First-principles data

When the reaction MoCl5 → MoCl4* + Cl* at a full inhibitor layer of butanethiol (bound by BuSH → C4H9S* + ½ H2; 5.3 per nm²) on W(110)-(2×1)-O (0.5 ML, threefold hollow sites) (1.70 nm² cell) is calculated with r²SCAN+rVV10 (remark: not checked against measurements; a product has no bond to the surface, and might desorb; includes a rearrangement of the surface; the inhibitors move aside, over an unknown barrier), the ΔEr for forming the adsorbed products from the non-interacting reactants is -0.84 eV.
We ran RPBE//r²SCAN+rVV10 on the reaction C2H5O* → C2H4O + H* at a full inhibitor layer of ethanol (bound by EtOH → C2H5O* + ½ H2; 6.7 per nm²) on TiN(100) (clean surface) (1.78 nm² cell) (remark: r2SCAN+rVV10 missed its lab check on layers' densities and losses; other bonds change too; the reference surface relaxed to a lower form) and found that its E_rxn, adsorbed final state is 1.33 eV, its E_rxn, separated final state is 1.15 eV and its energy cost of desorbing the volatile by-product is -0.18 eV.
We ran ωB97M-V//r²SCAN+rVV10 on the reaction Mo(cht)(CO)2* + H2 → Mo(cht)(CO)(H2)* + CO (with further changes of bonds) on amorphous HfO2 with 6.7 OH/nm² after Mo(cht)(CO)3 → Mo(cht)(CO)2* + CO (1.19 nm² cell) (remark: not checked against measurements; one patch of a glass that a learned potential made; other bonds change too; the precursor's own reaction is doubtful; the reference surface relaxed to a lower form; the surface rearranged as it relaxed) and found that its overall energy change of reaction from isolated reactants to isolated products is 1.01 eV and its energy cost of desorbing the volatile by-product is 0.08 eV.
We ran rev-vdW-DF2//r²SCAN+rVV10 on the reaction Mo(CO)6 → Mo(CO)5* + CO on H/Si(110) (1 H on each first-layer Si) (1.25 nm² cell) (remark: not checked against measurements) and found that its ΔEr for forming the adsorbed products from the non-interacting reactants is 0.57 eV, its overall energy change of reaction from isolated reactants to isolated products is 0.68 eV and its energy cost of desorbing the volatile by-product is 0.11 eV.
We ran rev-vdW-DF2//r²SCAN+rVV10 on the reaction MoH2(C5H5)* + H2 → MoH3* + CpH on amorphous WO3 with 4.1 OH per nm² (a model of tungsten's native oxide), carrying the product of O-H* + MoCp2H2 → O-MoH2(C5H5)* + CpH (1.46 nm² cell) (remark: not checked against measurements; one patch of a glass that a learned potential made) and found that its overall energy change of reaction from isolated reactants to isolated products is 1.62 eV.
We ran rev-vdW-DF2//r²SCAN+rVV10 on the reaction MoF6 → MoF4* + F* + F* at a full inhibitor layer of bis(dimethylamino)dimethylsilane (bound by SiMe2(NMe2)2 → SiC6H17N2* + ½ H2; 2.0 per nm²) on Mo (110), bare (1.54 nm² cell) (remark: not checked against measurements; its electronic state is in doubt; the inhibitors move aside, over an unknown barrier) and found that its ΔEr for forming the adsorbed products from the non-interacting reactants is -3.40 eV.
We ran RPBE//r²SCAN+rVV10 on the reaction MoO2Br2 → MoOBr2* + O* on bare cubic TaN(100), distorted (1.54 nm² cell) (remark: not checked against measurements; a structure isn't fully relaxed; its electronic state is in doubt; other bonds change too; the ideal slab's distortion is peculiar to this cell; the product is barely a minimum) and found that its ΔEr for forming the adsorbed products from the non-interacting reactants is -3.07 eV.
When the reaction O-[C4H12NSi]* + MoO2(acac)2 → O-MoO(acac)2(O[C4H12NSi])* (MoO2(acac)2 = bis(acetylacetonato)dioxomolybdenum) at a full inhibitor layer of bis(dimethylamino)dimethylsilane (bound by SiMe2(NMe2)2 + H* → SiC4H12N* + C2H7N; 1.8 per nm²), less one molecule per cell, on amorphous Al2O3 with 7.2 OH per nm² (1.11 nm² cell) is calculated with optB88-vdW//r²SCAN+rVV10 (remark: not checked against measurements; one patch of a glass that a learned potential made; the slab has a lower form), the ΔEr for forming the adsorbed products from the non-interacting reactants is -1.27 eV.